Calculated properties

We ran HSE06 (relaxed in HSE06) on O_i in a-In-Ga-Zn-O (In:Ga:Zn = 2:1:2) (site relaxing to an O–O peroxide dimer in the 0 charge state, with neighbors Zn at 1.95 Å and In at 2.14 Å on one end, two In at 2.17 and 2.34 Å on the other) (remark: a learned potential made the glass; not checked against measurements, and a related check on crystals missed; one site in one model) and found that its transition level below conduction band (0/-1) is 0.16 eV, its transition level below conduction band (-1/-2) is 1.00 eV, its transition level above valence band (0/-2) is 1.86 eV, its transition level above valence band (0/-1) is 2.28 eV and its transition level above valence band (-1/-2) is 1.45 eV.